First-principles data

Compound  Space group  System  Method  Remark  Enthalpy of formation [eV/atom]
Sr2PtAuAl12  I4/mmm, no. 139  -  DFT (LDA)  -  -0.46
Sc4SeS3Te2  Cm, no. 8  -  DFT (LDA)  doubtful: it includes the strain energy of another functional's geometry  -1.77
LiBa4Bi3O12  Im-3m, no. 229  -  DFT-r2SCAN  -  -2.04
MoPt2Si2Ge  Pmc21, no. 26  -  DFT-r2SCAN  -  -0.55
AgPd3Zn2Si4  C2, no. 5  -  DFT-PBEsol  -  -0.26
TiSnPtS6  Cm, no. 8  -  r2SCAN+rVV10  -  -0.87
MoVS4  C2/m  sheet, 1 layer  PET-MAD-S 1.6 (machine-learned potential)  doubtful: it includes the strain energy of another functional's geometry  -1.01
CrGaSe3  P21/m, no. 11  isolated sheet, 1 layer  DFT (LDA)  doubtful: it includes the strain energy of another functional's geometry  -0.39
Ti2TaNi  P4/mmm  -  DFT-HSE06  doubtful: it includes the strain energy of another functional's geometry  -0.16
Hf2Ti3CN4  I4mm, no. 107  -  DFT-r2SCAN  -  -1.81
Y6Rh2Al5InGe4  Amm2  -  DFT-r2SCAN  -  -0.95
InAlSe2  Cc  -  DFT-PBEsol  -  -0.60